{"compound": "GeP2Si", "space_group": "Cm, monoclinic", "method": "PBE+D3(BJ)", "lowest q = 0 optical phonon frequency ν_opt (minus sign if imaginary) [1/cm]": 83.95}
{"compound": "AuCuSn8", "space_group": "C222, orthorhombic", "method": "PET-MAD-S 1.6 (machine-learned potential)", "remark": "without LO-TO splitting", "highest Γ-point phonon frequency [1/cm]": 152}
{"compound": "O7Sc2SiTi (0 1 0)", "space_group": "Cm, monoclinic", "system": "13.2 Å thin film", "method": "RPBE", "conduction band minimum below the vacuum level [eV]": 2.3}
{"compound": "In2SeTe", "space_group": "P3m1, trigonal", "system": "nanosheet, 1-layer slab", "method": "HSE06@PBE", "remark": "doubtful", "conduction band minimum below the vacuum level [eV]": 4.2}
{"compound": "InGa4As5", "space_group": "Cm", "system": "neutral As vacancy (site 2 of 5), 30-atom cell", "method": "PBE+rVV10L", "remark": "doubtful: the moment doesn't fit the electron count, so bands are partly filled on this k-mesh", "total magnetization of the cell [μ_B]": 0.778, "largest local magnetic moment (spin contribution) [μ_B]": 0.064}
{"compound": "CoSnO3 (cobalt metastannate)", "space_group": "R3c, rhombohedral", "method": "rigid-ion Morse (force field)", "remark": "not the ground state", "bulk elastic modulus [GPa]": 174}
{"compound": "Sr4AlIn3Sn4", "space_group": "P3m1", "method": "PET-MAD-S 1.6 (machine-learned potential)", "atomic volume [Å3/atom]": 31}
{"compound": "Se (elemental selenium)", "space_group": "P3_121, trigonal", "system": "substitutional Cl, 5.56% Cl substitution", "method": "PBE+D3(BJ)", "unit cell dimension a [Å]": 3.997, "cell parameter along the c axis [Å]": 5.218, "average distance from the impurity site to the 2 nearest atoms [Å]": 2.636, "volume change per atom [%]": -0.781}
{"compound": "Ag2SiTeO6", "space_group": "R3", "system": "Ge substituting for Si, 1 in 4", "method": "HSE06@PBE", "calculated HOMO-LUMO gap [eV]": 2.104}
{"compound": "GeN4O2Si3", "space_group": "P1, triclinic", "method": "PBE", "enthalpy of mixing ΔH_mix from the Cmc21 end members Ge2N2O and Si2N2O [meV/atom]": 2.665}
{"compound": "BC8 elemental silicon", "system": "substitutional B, 1 out of 32", "method": "GFN1-xTB (tight binding)", "calculated HOMO-LUMO gap [eV]": 0.000}
{"compound": "InGa3AsPSb2", "space_group": "Cm", "system": "(010) surface, 8.4 Å film", "method": "r2SCAN", "remark": "doubtful: it includes the strain energy of another functional's geometry", "surface energy [J/m²]": 0.5}
{"compound": "3R-niobium(IV) sulfide", "space_group": "R3m, rhombohedral", "system": "nanosheet, 2 ML", "method": "RPBE", "electron work function [eV]": 6.0}
{"compound": "WC-type tungsten mononitride (11-20)", "system": "5.7 Å thin film", "method": "PBE", "remark": "doubtful: it includes the strain energy of another functional's geometry", "surface energy [J/m²]": 1.8}
{"compound": "SSeZn2 (11-20)", "space_group": "R3m, rhombohedral", "system": "5.8 Å thin film", "method": "HSEsol", "calculated Eg (direct) [eV]": 3.269}
{"compound": "Ir5Ru3", "space_group": "Amm2, orthorhombic", "system": "neutral Ru vacancy (site 2 of 3), supercell of 32 atoms, under iridium-rich conditions", "method": "r2SCAN", "formation energy E_f [eV]": 1.7}